Calculated properties

Compound & Method & Remark & ΔH‡(298 K) relative to separated reactants on the singlet surface [kJ/mol] \\
\hline
gas-phase conversion of AlH$_2$(CH$_3$) to AlH$_3$ via protonolysis by H$_2$ with release of CH$_4$ & CCSD(T)//ωB97X-D3(BJ) & the same calculation in ωB97M-V missed its lab check on activation energies & 114.7 \\